Relaxed structures from a DFT study of these cases:
- bis(ethylcyclopentadienyl)ruthenium adsorbed on a full inhibitor layer of phenylphosphonic acid (bound by PhPO3H2 + OH* → PC6H6O3* + H2O; 3.4 per nm²) on amorphous SiO2 with 4.1 OH per nm²
- the reaction [C6H5O3P]H* + Ru(EtCp)2 → [C6H5O3P]Ru(EtCp)* + EtCpH (Ru(EtCp)2 = bis(ethylcyclopentadienyl)ruthenium) at a full inhibitor layer of phenylphosphonic acid (bound by PhPO3H2 + OH* → PC6H6O3* + H2O; 3.4 per nm²) on amorphous SiO2 with 4.1 OH per nm²
- the reaction O-H* + Ru(EtCp)2 → O-Ru(EtCp)* + EtCpH (Ru(EtCp)2 = bis(ethylcyclopentadienyl)ruthenium) at a full inhibitor layer of phenylphosphonic acid (bound by PhPO3H2 + OH* → PC6H6O3* + H2O; 3.4 per nm²) on amorphous SiO2 with 4.1 OH per nm²
- bis(ethylcyclopentadienyl)ruthenium adsorbed on a full inhibitor layer of phenylphosphonic acid (bound by PhPO3H2 + OH* → PC6H6O3* + H2O; 3.4 per nm²), less one molecule per cell, on amorphous SiO2 with 4.1 OH per nm²
- the reaction O-H* + Ru(EtCp)2 → O-Ru(EtCp)* + EtCpH (Ru(EtCp)2 = bis(ethylcyclopentadienyl)ruthenium) at a full inhibitor layer of phenylphosphonic acid (bound by PhPO3H2 + OH* → PC6H6O3* + H2O; 3.4 per nm²), less one molecule per cell, on amorphous SiO2 with 4.1 OH per nm²
- the reaction [C6H5O3P]H* + Ru(EtCp)2 → [C6H5O3P]Ru(EtCp)* + EtCpH (Ru(EtCp)2 = bis(ethylcyclopentadienyl)ruthenium) at a full inhibitor layer of phenylphosphonic acid (bound by PhPO3H2 + OH* → PC6H6O3* + H2O; 3.4 per nm²), less one molecule per cell, on amorphous SiO2 with 4.1 OH per nm²

They can include metastable forms and reference structures, such as a clean host or a free molecule. Learned potentials proposed many of the starting structures, and made any amorphous part.

A slab (C44H55O70P5RuSi29), relaxed in r2SCAN+rVV10 with the first 34 atoms held:
204
Lattice="12.0481 0 0 -0.1842 12.0409 0 0 0 32.5" pbc="T T F"
H 6.495 8.504 6
H 1.397 2.37 6.221
H 5.891 4.253 6.189
H 11.44 11.547 6.236
O 0.269 11.591 6.618
O 0.771 2.226 6.933
O 8.161 3.645 7.092
H 10.633 4.226 7.212
Si 6.606 3.958 7.436
Si 6.571 8.685 7.449
Si 0.771 0.764 7.654
O 7.192 10.182 7.744
H 2.94 4.14 7.884
Si 9.444 3.98 8.027
O 5.941 2.668 8.148
O 7.549 7.546 8.092
O 5.076 8.57 8.086
O 2.237 0.405 8.21
O 6.488 5.182 8.481
O 9.145 0.083 8.704
O 11.695 0.874 8.784
O 9.067 5.368 8.81
O 3.884 10.753 8.875
O 9.703 2.679 8.951
Si 7.654 6.183 8.968
Si 7.948 10.878 9.001
Si 3.326 0.06 9.347
Si 10.2 1.178 9.301
Si 4.285 9.267 9.312
O 8.806 9.659 9.647
O 2.968 8.441 9.835
O 6.863 11.426 10.101
O 5.329 9.28 10.562
O 2.308 11.819 10.685
Si 3.006 4.3 9.328
O 3.057 5.894 9.47
O 4.479 1.153 9.662
Si 5.361 2.51 9.662
O 4.357 3.72 10.002
O 1.762 3.631 10.127
O 7.343 6.435 10.535
Si 2.864 7.025 10.575
O 6.536 2.63 10.785
O 10.333 1.084 10.908
O 1.408 6.794 11.25
Si 9.171 9.476 11.221
O 10.637 10.064 11.455
O 11.711 3.25 11.58
Si 1.273 3.333 11.646
O 4.129 7.049 11.605
O 9.034 7.96 11.744
Si 7.092 11.486 11.714
O 9.053 3.144 11.785
Si 4.991 8.405 11.924
Si 10.454 2.317 11.969
Si 7.605 2.441 11.989
Si 7.697 7.066 11.979
Si 1.962 0.325 12.096
O 7.932 0.862 12.067
O 8.132 10.336 12.108
O 1.968 1.952 12.167
O 0.261 11.903 12.283
O 6.437 7.967 12.486
O 1.674 4.589 12.612
Si 1.159 6.129 12.711
Si 11.42 10.645 12.733
O 5.845 11.345 12.749
H 4.032 3.21 12.867
O 4.033 9.303 12.864
O 7.985 5.949 13.098
O 0.353 9.424 13.128
O 2.68 11.645 13.226
O 11.685 6.144 13.286
O 10.766 1.76 13.458
O 7.065 2.822 13.471
H 5.144 5.314 13.493
O 1.905 7.19 13.703
C 4.114 3.48 13.912
Si 3.328 10.319 13.902
O 10.408 11.211 13.887
Si 1.123 8.531 14.233
C 4.738 4.666 14.261
Si 5.829 11.44 14.385
Si 10.277 0.642 14.526
O 9.174 4.064 14.496
H 3.186 1.676 14.624
Si 8.57 5.556 14.556
O 8.737 1.051 14.807
Si 7.387 1.955 14.812
Si 11.344 6.557 14.838
O 2.263 9.508 14.801
O 6.168 0.896 14.902
C 3.642 2.619 14.895
O 4.427 10.881 14.929
O 9.769 6.544 15.025
O 6.979 10.502 15.013
H 9.839 3.852 15.201
O 5.783 7.481 15.157
O -0.053 7.999 15.207
H 6.619 8.004 15.151
C 4.88 4.996 15.608
O 7.431 5.682 15.705
O 0.067 5.523 15.835
O 8.211 8.549 15.888
O 11.056 0.69 15.959
P 6.007 6.257 16.131
O 7.288 2.822 16.2
C 3.777 2.955 16.235
P 7.724 9.888 16.258
O 10.769 3.524 16.453
C 4.372 4.151 16.593
O 8.845 10.907 16.631
O 1.245 1.366 16.815
H 1.191 2.413 16.942
H 2.412 11.362 16.929
H 3.426 2.276 17
P 11.868 4.44 16.953
H 8.431 11.754 17.03
P 12.02 0.578 17.196
H 5.249 11.403 17.223
O 1.128 3.787 17.266
C 1.713 10.621 17.302
H 9.752 3.137 17.365
C 0.359 10.94 17.42
H 3.21 9.098 17.503
O 7.743 0.781 17.618
P 7.687 2.268 17.637
H 4.484 4.426 17.634
O 5.956 6.535 17.574
C 2.164 9.347 17.633
H 9.274 5.649 17.692
C 6.649 9.83 17.695
C 11.516 9.973 17.897
C 5.563 10.664 17.948
O 8.97 3.014 18.037
H 10.466 10.212 17.985
C 1.272 8.393 18.093
C -0.076 8.71 18.231
H 1.627 7.397 18.333
O 11.317 1.041 18.444
C 11.278 5.296 18.423
H 7.869 8.24 18.442
C 9.956 5.739 18.53
H 11.269 7.969 18.586
H 7.052 4.912 18.674
C 7.045 8.905 18.663
H 1.864 2.741 18.933
C 6.548 2.829 18.887
H 2.207 0.06 19.212
C 6.502 4.175 19.242
C 4.884 10.564 19.157
H 9.298 0.689 19.329
H 4.038 11.214 19.347
H 5.886 0.846 19.351
H 1.115 5.105 19.415
C 0.09 5.443 19.512
C 5.814 1.892 19.614
C 9.499 6.286 19.723
H 8.464 6.596 19.805
C 1.818 2.18 19.854
C 6.368 8.814 19.868
C 2 0.756 20.01
C 5.284 9.644 20.118
H 9.645 10.171 20.103
H 9.69 3.139 20.307
C 5.697 4.588 20.294
H 2.444 9.922 20.329
C 9.287 0.879 20.397
H 5.631 5.645 20.526
Ru 11.992 1.276 20.606
H 6.675 8.081 20.606
H 0.712 9.993 20.558
H 8.236 0.815 20.728
C 5.033 2.305 20.686
C 11.686 6.016 20.694
C 9.916 2.193 20.779
C 10.361 6.424 20.806
C 4.97 3.653 21.022
C 1.517 2.718 21.119
H 4.744 9.569 21.057
C 1.663 9.944 21.087
C 9.863 10.494 21.124
C 10.001 11.981 21.166
H 4.471 1.573 21.255
H 1.305 3.753 21.338
C 1.831 0.413 21.375
H 10.803 10.016 21.413
H 0.317 6.144 21.53
H 1.706 8.998 21.63
H 10.002 6.853 21.734
H 7.791 10.479 21.79
H 4.349 3.974 21.852
C 10.556 2.055 22.018
H 8.621 8.941 22.003
C 1.826 11.124 22.03
C 1.491 1.635 22.055
C 8.745 10.024 22.061
C 10.735 0.646 22.253
H 2.826 11.106 22.484
H 10.894 2.854 22.663
H 1.123 11.049 22.866
H 11.217 0.207 23.116
H 1.284 1.715 23.113
H 8.971 10.289 23.097

A slab (C37H45O70P5RuSi29), relaxed in r2SCAN+rVV10 with the first 34 atoms held:
187
Lattice="12.0481 0 0 -0.1842 12.0409 0 0 0 32.5" pbc="T T F"
H 6.495 8.504 6
H 1.397 2.37 6.221
H 5.891 4.253 6.189
H 11.44 11.547 6.236
O 0.269 11.591 6.618
O 0.771 2.226 6.933
O 8.161 3.645 7.092
H 10.633 4.226 7.212
Si 6.606 3.958 7.436
Si 6.571 8.685 7.449
Si 0.771 0.764 7.654
O 7.192 10.182 7.744
H 2.94 4.14 7.884
Si 9.444 3.98 8.027
O 5.941 2.668 8.148
O 7.549 7.546 8.092
O 5.076 8.57 8.086
O 2.237 0.405 8.21
O 6.488 5.182 8.481
O 9.145 0.083 8.704
O 11.695 0.874 8.784
O 9.067 5.368 8.81
O 3.884 10.753 8.875
O 9.703 2.679 8.951
Si 7.654 6.183 8.968
Si 7.948 10.878 9.001
Si 3.326 0.06 9.347
Si 10.2 1.178 9.301
Si 4.285 9.267 9.312
O 8.806 9.659 9.647
O 2.968 8.441 9.835
O 6.863 11.426 10.101
O 5.329 9.28 10.562
O 2.308 11.819 10.685
Si 3.003 4.309 9.329
O 3.021 5.9 9.497
O 4.474 1.159 9.663
Si 5.358 2.514 9.668
O 4.362 3.734 9.993
O 1.764 3.631 10.124
O 7.317 6.45 10.522
Si 2.849 7.037 10.601
O 6.503 2.619 10.832
O 10.333 1.089 10.902
Si 9.188 9.468 11.213
O 1.405 6.825 11.314
O 11.692 3.29 11.543
O 10.665 10.024 11.453
Si 1.256 3.347 11.638
O 4.124 7.058 11.617
O 9.03 3.163 11.736
O 9.031 7.953 11.73
Si 7.111 11.48 11.716
Si 10.438 2.354 11.924
Si 4.989 8.411 11.932
Si 7.608 2.436 12.01
Si 7.687 7.073 11.961
Si 1.954 0.32 12.094
O 7.943 0.859 12.082
O 1.922 1.948 12.146
O 8.161 10.339 12.1
O 0.263 11.874 12.293
O 6.433 7.965 12.497
O 1.654 4.594 12.619
H 4.234 3.101 12.716
Si 11.418 10.621 12.743
Si 1.167 6.14 12.774
O 5.888 11.32 12.776
O 4.027 9.313 12.868
O 8.002 5.919 13.031
O 0.337 9.406 13.189
O 2.686 11.659 13.231
O 10.735 1.787 13.402
H 5.55 5.062 13.411
O 11.712 6.14 13.404
O 7.166 2.805 13.532
C 4.166 3.46 13.737
O 1.92 7.199 13.767
Si 3.339 10.337 13.914
O 10.371 11.213 13.853
C 4.898 4.569 14.122
Si 1.139 8.543 14.299
H 2.845 1.893 14.39
O 9.371 4.154 14.413
Si 5.875 11.406 14.411
Si 10.327 0.664 14.482
Si 8.618 5.579 14.484
C 3.376 2.792 14.667
O 2.279 9.537 14.836
O 6.228 0.866 14.939
O 8.819 1.063 14.925
Si 7.442 1.927 14.875
Si 11.295 6.621 14.916
O 4.453 10.884 14.929
O 9.7 6.705 14.959
O 7.028 10.481 15.069
H 9.868 3.912 15.224
O 5.911 7.469 15.338
O -0.021 8.019 15.301
C 4.848 5.003 15.448
O 7.459 5.541 15.605
H 6.731 7.999 15.567
O 11.37 0.763 15.73
C 3.263 3.273 15.96
O 11.899 5.574 16.021
P 6.06 6.109 16.116
O 7.286 2.81 16.244
C 3.993 4.383 16.355
O 8.044 8.616 16.351
P 7.522 9.99 16.502
H 2.636 2.759 16.669
O 10.525 3.692 16.737
H 1.92 11.306 16.755
O 8.614 11.007 16.945
H 5.377 12.004 17.212
P 11.664 0.672 17.284
P 11.609 4.677 17.273
C 1.279 10.66 17.341
H 8.257 11.868 17.329
H 9.732 3.456 17.433
H 3.955 4.74 17.375
O 0.878 1.535 17.516
H 9.113 6.284 17.508
H 2.733 9.092 17.462
H 0.791 2.564 17.594
O 6.045 6.154 17.586
O 0.801 4.01 17.745
C 6.165 10.057 17.68
C -0.004 11.078 17.695
P 7.489 2.503 17.789
C 1.743 9.418 17.754
H 4.695 1.68 17.868
C 5.306 11.145 17.862
O 7.692 1.019 18.016
O 10.446 1.069 18.033
O 8.719 3.271 18.276
H 6.639 8.073 18.328
C 9.609 6.21 18.469
C 0.941 8.606 18.545
C 6.032 8.945 18.51
C 11.239 10.255 18.484
C 4.847 2.451 18.611
C 10.855 5.594 18.606
C 6.084 3.085 18.714
H 10.25 10.592 18.758
H 1.311 7.64 18.872
C 11.717 9.027 18.915
C 4.364 11.127 18.877
H 3.693 11.966 19.01
H 2.827 2.35 19.326
C 3.793 2.833 19.429
H 7.997 7.178 19.481
H 11.094 8.399 19.537
C 5.08 8.925 19.521
C 6.257 4.116 19.637
C 8.972 6.723 19.591
Ru 9.239 1.563 19.694
H 7.214 4.616 19.699
C 4.257 10.023 19.719
C 11.461 5.514 19.864
H 8.619 9.969 19.942
H 0.372 5.019 19.953
H 4.978 8.037 20.135
C 3.973 3.856 20.352
C 5.204 4.496 20.454
H 3.505 10.014 20.499
H 6.722 11.429 20.643
C 9.573 6.636 20.842
H 3.151 4.158 20.99
C 10.824 6.044 20.977
C 8.26 9.954 20.973
H 7.57 9.114 21.06
H 5.342 5.302 21.166
H 10.521 11.653 21.166
C 10.051 0.463 21.287
H 11.483 2.207 21.332
C 7.553 11.251 21.333
C 8.618 0.418 21.355
C 10.467 1.841 21.36
C 8.144 1.771 21.487
H 7.108 2.072 21.548
C 9.279 2.639 21.479
H 9.249 3.72 21.494
H 9.112 9.763 21.63
H 9.066 7.035 21.713
H 11.296 5.98 21.951
H 7.102 11.155 22.329

A slab (C38H50O68P4RuSi29), relaxed in r2SCAN+rVV10 with the first 34 atoms held:
190
Lattice="12.0481 0 0 -0.1842 12.0409 0 0 0 32.5" pbc="T T F"
H 6.495 8.504 6
H 1.397 2.37 6.221
H 5.891 4.253 6.189
H 11.44 11.547 6.236
O 0.269 11.591 6.618
O 0.771 2.226 6.933
O 8.161 3.645 7.092
H 10.633 4.226 7.212
Si 6.606 3.958 7.436
Si 6.571 8.685 7.449
Si 0.771 0.764 7.654
O 7.192 10.182 7.744
H 2.94 4.14 7.884
Si 9.444 3.98 8.027
O 5.941 2.668 8.148
O 7.549 7.546 8.092
O 5.076 8.57 8.086
O 2.237 0.405 8.21
O 6.488 5.182 8.481
O 9.145 0.083 8.704
O 11.695 0.874 8.784
O 9.067 5.368 8.81
O 3.884 10.753 8.875
O 9.703 2.679 8.951
Si 7.654 6.183 8.968
Si 7.948 10.878 9.001
Si 3.326 0.06 9.347
Si 10.2 1.178 9.301
Si 4.285 9.267 9.312
O 8.806 9.659 9.647
O 2.968 8.441 9.835
O 6.863 11.426 10.101
O 5.329 9.28 10.562
O 2.308 11.819 10.685
Si 3.004 4.302 9.329
O 3 5.893 9.488
O 4.47 1.165 9.661
Si 5.357 2.518 9.666
O 4.371 3.745 9.99
O 1.785 3.591 10.126
O 7.328 6.438 10.531
Si 2.846 7.033 10.592
O 6.51 2.633 10.817
O 10.328 1.098 10.903
Si 9.207 9.469 11.206
O 1.401 6.823 11.304
O 10.703 9.99 11.435
O 11.7 3.296 11.511
Si 1.266 3.328 11.639
O 4.131 7.042 11.596
O 9.027 7.959 11.73
Si 7.113 11.476 11.714
O 9.021 3.18 11.777
Si 10.438 2.377 11.903
Si 4.977 8.406 11.924
Si 7.589 2.443 12.014
Si 7.683 7.082 11.967
Si 1.99 0.301 12.122
O 7.927 0.867 12.068
O 8.199 10.362 12.088
O 1.923 1.934 12.186
O 0.311 11.813 12.339
O 6.423 7.97 12.498
O 1.66 4.587 12.605
Si 1.169 6.134 12.762
O 3.986 9.292 12.841
Si 11.419 10.583 12.751
O 5.894 11.272 12.762
H 4.214 3.296 12.95
O 7.992 5.968 13.087
O 0.247 9.346 13.302
O 2.742 11.656 13.255
O 10.754 1.83 13.383
O 11.712 6.135 13.388
O 7.096 2.805 13.52
H 5.517 5.29 13.56
O 1.939 7.183 13.749
O 10.316 11.224 13.777
Si 3.36 10.307 13.934
C 4.151 3.69 13.958
C 4.887 4.813 14.301
Si 1.153 8.496 14.348
Si 10.28 0.678 14.392
Si 5.938 11.316 14.413
H 2.75 2.203 14.622
Si 8.491 5.824 14.621
O 8.763 1.046 14.814
O 9.015 4.312 14.832
O 2.276 9.527 14.848
O 6.215 0.795 14.903
Si 7.378 1.909 14.852
C 3.331 3.075 14.899
Si 11.301 6.562 14.918
O 9.724 6.846 14.94
O 4.524 10.763 14.938
O 7.057 10.31 15.023
O 5.482 7.87 15.312
O 0.085 7.876 15.4
H 6.091 8.628 15.389
H 7.876 10.631 15.417
C 4.836 5.3 15.608
O 11.239 0.737 15.709
O 7.342 6.25 15.672
H 9.29 4.193 15.77
O 11.773 5.356 15.914
C 3.248 3.58 16.188
P 5.888 6.612 16.189
O 7.242 2.748 16.253
C 4.018 4.678 16.547
H 1.713 0.131 16.631
H 2.594 3.117 16.915
O 0.033 3.221 17.044
O 9.384 11.448 17.059
P 10.909 0.179 17.164
P 11.38 4.58 17.224
C 1.269 11.309 17.236
O 9.889 4.5 17.364
H 8.543 12.006 17.359
H 11.598 2.429 17.545
H 1.908 5.788 17.462
H 3.3 10.65 17.461
C -0.067 11.038 17.54
H 4.018 5.046 17.564
O 5.847 6.797 17.643
H 4.825 0.57 17.736
O 7.551 0.672 17.673
P 7.245 2.132 17.738
C 2.262 10.467 17.715
H 7.631 9.156 17.922
O 10.895 1.339 18.105
H 8.935 3.553 18.075
C 11.641 9.923 18.308
C 4.665 1.424 18.384
C 1.45 5.799 18.444
C 5.674 2.378 18.53
O 8.213 3.023 18.544
C 1.924 9.372 18.502
H 10.603 9.716 18.534
C 0.124 5.389 18.593
C 0.593 9.095 18.79
H 2.703 8.729 18.887
C 8.169 9.121 18.857
H 2.695 0.821 18.981
H 8.764 6.969 18.989
C 3.474 1.566 19.083
H 4.776 8.347 19.294
C 5.485 3.47 19.38
H 3.216 6.507 19.431
C 8.773 7.956 19.427
H 0.327 8.239 19.396
H 6.273 4.204 19.491
C 2.181 6.207 19.548
H 8.055 11.231 19.598
C 8.382 10.214 19.754
H 4.763 10.988 19.822
C 3.287 2.655 19.927
C 11.568 5.421 19.851
H 10.538 5.103 19.966
C 4.294 3.602 20.079
C 5.114 8.327 20.319
H 2.357 2.76 20.474
H 5.757 6.199 20.539
H 4.153 4.442 20.747
C 9.354 8.339 20.679
Ru 7.197 8.687 20.731
H 10.873 11.859 20.748
C 1.582 6.236 20.803
C 9.114 9.737 20.889
C 4.707 10.83 20.904
C 0.252 5.855 20.951
C 5.659 7.18 20.976
C 5.212 9.453 21.202
H 3.639 10.883 21.159
H 5.252 0.882 21.33
H 9.889 7.69 21.357
H 11.739 10.48 21.426
H 6.518 11.908 21.383
C 10.979 11.235 21.639
C 5.454 11.946 21.623
H 2.154 6.567 21.662
H 11.832 5.888 21.927
C 9.644 10.578 22.005
C 6.104 7.59 22.271
H 8.911 11.352 22.251
C 5.828 8.987 22.41
H 11.343 11.867 22.452
H 5.35 11.861 22.707
H 9.762 9.961 22.9
H 6.565 6.958 23.015
H 6.048 9.587 23.28

A slab (C38H50O68P4RuSi29), relaxed in r2SCAN+rVV10 with the first 34 atoms held:
190
Lattice="12.0481 0 0 -0.1842 12.0409 0 0 0 32.5" pbc="T T F"
H 6.495 8.504 6
H 1.397 2.37 6.221
H 5.891 4.253 6.189
H 11.44 11.547 6.236
O 0.269 11.591 6.618
O 0.771 2.226 6.933
O 8.161 3.645 7.092
H 10.633 4.226 7.212
Si 6.606 3.958 7.436
Si 6.571 8.685 7.449
Si 0.771 0.764 7.654
O 7.192 10.182 7.744
H 2.94 4.14 7.884
Si 9.444 3.98 8.027
O 5.941 2.668 8.148
O 7.549 7.546 8.092
O 5.076 8.57 8.086
O 2.237 0.405 8.21
O 6.488 5.182 8.481
O 9.145 0.083 8.704
O 11.695 0.874 8.784
O 9.067 5.368 8.81
O 3.884 10.753 8.875
O 9.703 2.679 8.951
Si 7.654 6.183 8.968
Si 7.948 10.878 9.001
Si 3.326 0.06 9.347
Si 10.2 1.178 9.301
Si 4.285 9.267 9.312
O 8.806 9.659 9.647
O 2.968 8.441 9.835
O 6.863 11.426 10.101
O 5.329 9.28 10.562
O 2.308 11.819 10.685
Si 3.009 4.301 9.332
O 3.031 5.895 9.484
O 4.476 1.157 9.66
Si 5.367 2.508 9.67
O 4.374 3.733 9.991
O 1.78 3.623 10.143
O 7.319 6.453 10.523
Si 2.854 7.03 10.589
O 6.521 2.601 10.824
O 10.348 1.1 10.903
Si 9.19 9.471 11.211
O 1.41 6.813 11.294
O 10.668 10.027 11.442
O 11.704 3.284 11.563
O 4.132 7.051 11.602
Si 1.271 3.338 11.66
O 9.027 7.962 11.736
Si 7.1 11.486 11.708
O 9.03 3.157 11.798
Si 10.447 2.35 11.942
Si 4.977 8.413 11.93
O 7.993 0.838 12.039
Si 7.606 2.405 12.023
Si 7.681 7.079 11.961
Si 1.985 0.312 12.114
O 8.144 10.325 12.111
O 1.943 1.941 12.17
O 0.289 11.865 12.312
H 4.284 3.373 12.54
O 6.427 7.974 12.499
O 1.662 4.595 12.631
Si 11.437 10.611 12.732
O 5.865 11.364 12.748
Si 1.17 6.141 12.758
O 4.003 9.301 12.863
O 8.001 5.957 13.055
O 0.344 9.394 13.187
O 2.722 11.645 13.249
H 5.289 5.469 13.344
O 10.754 1.783 13.421
O 11.7 6.16 13.356
O 7.088 2.687 13.53
C 4.287 3.592 13.601
O 1.931 7.2 13.746
O 10.356 11.191 13.818
Si 3.356 10.317 13.95
C 4.85 4.774 14.05
H 3.381 1.73 14.173
H 7.778 10.032 14.213
Si 1.157 8.538 14.3
Si 5.941 11.281 14.401
Si 10.306 0.641 14.463
C 3.772 2.677 14.51
O 9.123 4.218 14.595
Si 8.533 5.708 14.563
O 7.067 10.193 14.846
O 8.793 0.995 14.87
Si 7.411 1.849 14.892
Si 11.322 6.603 14.891
O 2.27 9.544 14.873
O 6.293 0.697 15.043
O 9.729 6.747 14.983
O 4.523 10.768 14.952
O 5.453 7.633 15.284
O 0.008 7.992 15.293
H 9.656 3.967 15.395
C 4.881 5.043 15.418
H 6.002 8.422 15.433
O 7.362 6.048 15.623
O 11.217 0.663 15.791
C 3.758 2.964 15.865
O -0.06 5.545 15.936
P 5.873 6.337 16.108
O 7.262 2.822 16.185
O 0.894 3.332 16.166
C 4.299 4.154 16.323
H 3.338 2.252 16.561
H 1.068 2.411 16.637
H 9.83 10.318 16.582
O 10.469 3.711 16.725
P 11.872 4.239 16.791
H 3.913 8.683 17.1
H 7.48 8.833 17.079
P 11.842 0.508 17.229
O 1.169 1.091 17.238
C 10.589 9.984 17.282
H 4.321 4.385 17.38
H 9.716 8.042 17.512
H 9.261 4.078 17.628
O 5.802 6.415 17.567
P 7.645 2.726 17.73
C 11.625 10.833 17.671
C 10.517 8.704 17.813
H 3.697 11.247 17.845
H 5.442 0.892 17.92
H 7.499 11.42 17.851
O 8.446 1.491 17.957
H 1.97 5.861 17.953
H 9.907 1.324 18.062
O 8.359 4.067 18.071
C 3.897 9.043 18.116
C 7.464 9.191 18.097
O 10.922 1.269 18.213
C 5.22 1.749 18.549
C 0.245 4.661 18.468
C 3.803 10.41 18.518
C 7.478 10.56 18.5
C 0.532 10.393 18.591
C 6.142 2.792 18.666
C 11.459 8.275 18.737
C 1.352 5.466 18.753
H 1.334 11.054 18.89
H 3.263 1.052 19.083
C 0.45 9.114 19.118
C 4.007 1.827 19.218
H 11.38 7.282 19.163
Ru 5.681 9.574 19.242
H 10.661 3.525 19.295
H 4.157 7.177 19.297
H 7.452 7.299 19.28
C 3.985 8.243 19.294
C 7.483 8.377 19.27
C 5.868 3.886 19.491
C 11.503 4.167 19.51
H 6.571 4.704 19.554
H 1.204 8.78 19.819
C 7.485 10.607 19.933
C 3.728 2.921 20.029
C 3.821 10.451 19.951
C 1.643 5.785 20.072
C 4.664 3.938 20.179
H 9.802 0.291 20.269
H 7.304 0.629 20.279
H 2.483 6.429 20.29
C 3.938 9.108 20.441
C 7.496 9.252 20.398
H 2.771 2.985 20.535
H 3.766 11.338 20.567
C 11.809 4.485 20.826
H 4.447 4.789 20.814
C 7.573 11.823 20.798
C 0.851 5.299 21.106
C 9.206 0.113 21.165
H 7.499 8.95 21.436
H 11.191 4.099 21.628
H 9.483 11.328 21.711
H 6.99 11.657 21.709
H 9.256 1.006 21.793
C 3.936 8.697 21.88
H 4.392 7.706 21.97
H 1.872 7.995 21.964
H 1.086 5.559 22.132
H 2.077 9.679 22.424
C 2.531 8.689 22.489
H 4.57 9.381 22.45
H 2.559 8.397 23.541
